First-principles data

## a free-standing (101) film of 5 cation layers cut from tetragonal (P42/nmc) HfO2, indexed on a 3.6 × 3.6 × 5.2 Å cell, with 4 HF taken up on each face per 45 Å² cell
r²SCAN+rVV10 results
remark: not checked against measurements; it may have no barrier to the lower form; sensitive to the arrangement of H; only metastable
effective coordination number in cation layer 1 (counted from the face with the higher vacuum level): 6.3
effective coordination number in cation layer 2 (counted from the face with the higher vacuum level): 6.3
effective coordination number in cation layer 3 (counted from the face with the higher vacuum level): 6.6
effective coordination number in cation layer 4 (counted from the face with the higher vacuum level): 6.3
effective coordination number in cation layer 5 (counted from the face with the higher vacuum level): 6.3